AgIn(BF4)2 (P-3) by r²SCAN => elastic constant (C11) 18.3 GPa, elastic constant (C12) 9.9 GPa, elastic constant (C13) 8.9 GPa, elastic constant (C33) 15.1 GPa, elastic constant (C44) 4.8 GPa, elastic constant (C14) 0.9 GPa
NaMg₃AlMo₅O₂₀ (No. 2) by r²SCAN => elastic constant (C45) 1.0 GPa, elastic constant (C46) -1.4 GPa, elastic constant (C56) -2.2 GPa
Sc-Rh-Ga compound Sc₂Rh₂Ga (No. 71) by r²SCAN => elastic constant (C44) 14.2 GPa, elastic constant (C55) 30.1 GPa, elastic constant (C66) 51.4 GPa
SrLaZnRuO₆ (No. 7) by r²SCAN => elastic constant (C46) -2.5 GPa
Hf-Pt-In compound Hf₂Pt₉In (No. 123) by r²SCAN => elastic constant (C11) 330 GPa, elastic constant (C12) 192 GPa, elastic constant (C13) 190 GPa, elastic constant (C33) 322 GPa, elastic constant (C44) 114 GPa, elastic constant (C66) 123 GPa
indium aluminum sulfide InAlS₂ (No. 12) by r²SCAN+rVV10 => elastic constant (C46) -0.9 GPa
nickel gallium silicide Ni₅GaSi (No. 123) by r²SCAN => elastic constant (C11) 272 GPa, elastic constant (C12) 138 GPa, elastic constant (C13) 179 GPa, elastic constant (C33) 232 GPa, elastic constant (C44) 115 GPa, elastic constant (C66) 91.8 GPa
Cu-Zn-Ga compound Cu₅ZnGa₂ (No. 139) by r²SCAN => elastic constant (C11) 186 GPa, elastic constant (C12) 93.5 GPa, elastic constant (C13) 138 GPa, elastic constant (C33) 144 GPa, elastic constant (C44) 87.5 GPa, elastic constant (C66) 57.9 GPa
RhGeSe (P21) by r²SCAN => elastic constant (C11) 236 GPa, elastic constant (C12) 71.4 GPa, elastic constant (C13) 73.9 GPa, elastic constant (C22) 278 GPa, elastic constant (C23) 66.0 GPa, elastic constant (C33) 239 GPa
ε-Ag2V4O11 (C2/m) by r²SCAN => elastic constant (C46) 8.0 GPa
ScMg₂ZrAg₂Au₂ (No. 115) by r²SCAN => elastic constant (C11) 164 GPa, elastic constant (C12) 53.9 GPa, elastic constant (C13) 89.3 GPa, elastic constant (C33) 130 GPa, elastic constant (C44) 48.6 GPa, elastic constant (C66) 18.1 GPa
barium bismuth indium telluride Ba₂BiInTe₅ (No. 36) by r²SCAN+rVV10 => elastic constant (C11) 65.9 GPa, elastic constant (C12) 19.4 GPa, elastic constant (C13) 29.6 GPa, elastic constant (C22) 46.8 GPa, elastic constant (C23) 22.5 GPa, elastic constant (C33) 46.0 GPa
Nb-Pd-Zn compound NbPd₃Zn₂ (No. 123) by r²SCAN => elastic constant (C11) 280 GPa, elastic constant (C12) 97.7 GPa, elastic constant (C13) 155 GPa, elastic constant (C33) 214 GPa, elastic constant (C44) 100 GPa, elastic constant (C66) 55.3 GPa
Ag3Zn2Al3 (P-1) by r²SCAN => elastic constant (C44) 26.3 GPa, elastic constant (C55) 22.8 GPa, elastic constant (C66) 52.2 GPa, elastic constant (C14) -0.3 GPa, elastic constant (C15) 0.5 GPa, elastic constant (C16) 15.7 GPa
scandium ruthenium gallium germanide Sc₃RuGa₃Ge₂ (No. 189) by r²SCAN => elastic constant (C11) 179 GPa, elastic constant (C12) 54.2 GPa, elastic constant (C13) 78.8 GPa, elastic constant (C33) 203 GPa, elastic constant (C44) 84.3 GPa
InAs₃O₉ (No. 9) by r²SCAN => elastic constant (C44) 28.8 GPa, elastic constant (C55) 23.6 GPa, elastic constant (C66) 36.4 GPa, elastic constant (C15) -10.2 GPa, elastic constant (C25) -2.3 GPa, elastic constant (C35) -3.6 GPa
La2HfN2Se2 (I4/mmm) by r²SCAN => elastic constant (C11) 250 GPa, elastic constant (C12) 101 GPa, elastic constant (C13) 41.0 GPa, elastic constant (C33) 130 GPa, elastic constant (C44) 45.7 GPa, elastic constant (C66) 110 GPa
K6CuSi2O8 (P-1) by r²SCAN => elastic constant (C11) 57.4 GPa, elastic constant (C12) 29.0 GPa, elastic constant (C13) 24.9 GPa, elastic constant (C22) 74.9 GPa, elastic constant (C23) 34.9 GPa, elastic constant (C33) 82.4 GPa
scheelite-type LiBiF₄ by r²SCAN => elastic constant (C11) 105 GPa, elastic constant (C12) 55.7 GPa, elastic constant (C13) 63.6 GPa, elastic constant (C33) 143 GPa, elastic constant (C44) 31.3 GPa, elastic constant (C66) 23.5 GPa
C₂₄H₂₂O₄ (No. 2) by r²SCAN+rVV10 => elastic constant (C24) 15.9 GPa, elastic constant (C25) 6.1 GPa, elastic constant (C26) 4.6 GPa, elastic constant (C34) 5.3 GPa, elastic constant (C35) 1.8 GPa, elastic constant (C36) 2.9 GPa
Rh-Ir-Pt compound Rh₄IrPt₃ (No. 12) by r²SCAN => elastic constant (C11) 470 GPa, elastic constant (C12) 218 GPa, elastic constant (C13) 182 GPa, elastic constant (C22) 443 GPa, elastic constant (C23) 218 GPa, elastic constant (C33) 472 GPa
C₉H₁₃FN₆O₃ (No. 2) by r²SCAN+rVV10 => elastic constant (C44) 20.4 GPa, elastic constant (C55) 7.1 GPa, elastic constant (C66) 15.6 GPa, elastic constant (C14) -2.9 GPa, elastic constant (C15) -3.4 GPa, elastic constant (C16) 12.3 GPa
SrNb₂O₃(PO₄)₂ (No. 166) by r²SCAN => elastic constant (C11) 214 GPa, elastic constant (C12) 80.8 GPa, elastic constant (C13) 45.5 GPa, elastic constant (C33) 117 GPa, elastic constant (C44) 54.1 GPa, elastic constant (C14) 21.3 GPa
Nb-V-Mo compound NbV₅Mo₄ (No. 123) by r²SCAN => elastic constant (C11) 359 GPa, elastic constant (C12) 155 GPa, elastic constant (C13) 155 GPa, elastic constant (C33) 338 GPa, elastic constant (C44) 25.4 GPa, elastic constant (C66) 23.1 GPa
lutetium cobalt carbide LuCoC (No. 131) by r²SCAN => elastic constant (C11) 367 GPa, elastic constant (C12) 51.1 GPa, elastic constant (C13) 74.7 GPa, elastic constant (C33) 204 GPa, elastic constant (C44) 55.8 GPa, elastic constant (C66) 44.1 GPa
Sr-Ag-Al compound SrAgAl (No. 14) by r²SCAN => elastic constant (C11) 64.3 GPa, elastic constant (C12) 22.5 GPa, elastic constant (C13) 37.9 GPa, elastic constant (C22) 58.0 GPa, elastic constant (C23) 40.8 GPa, elastic constant (C33) 63.4 GPa
potassium cerium yttrium selenide K₂CeYSe₄ (No. 10) by r²SCAN+rVV10 => elastic constant (C44) 26.2 GPa, elastic constant (C55) 25.9 GPa, elastic constant (C66) 29.2 GPa, elastic constant (C15) -9.5 GPa, elastic constant (C25) 9.7 GPa, elastic constant (C35) -0.1 GPa
barium lanthanum iridium oxide Ba₂LaIrO₆ (No. 84) by r²SCAN => elastic constant (C16) 8.3 GPa
CaB₂N₂H₁₀ (calcium amidoborane) (No. 5) by r²SCAN+rVV10 => elastic constant (C46) -0.7 GPa
BaGa2Si2 (Cmcm) by r²SCAN => elastic constant (C11) 107 GPa, elastic constant (C12) 33.1 GPa, elastic constant (C13) 37.1 GPa, elastic constant (C22) 128 GPa, elastic constant (C23) 28.6 GPa, elastic constant (C33) 98.5 GPa
CoTi₂O₂(PO₄)₂ (No. 14) by r²SCAN+U => elastic constant (C44) 69.1 GPa, elastic constant (C55) 57.2 GPa, elastic constant (C66) 73.6 GPa, elastic constant (C15) 30.5 GPa, elastic constant (C25) 19.3 GPa, elastic constant (C35) 15.6 GPa
Ti-Rh-Ir compound TiRhIr₂ (No. 123) by r²SCAN => elastic constant (C11) 457 GPa, elastic constant (C12) 208 GPa, elastic constant (C13) 228 GPa, elastic constant (C33) 432 GPa, elastic constant (C44) 225 GPa, elastic constant (C66) 224 GPa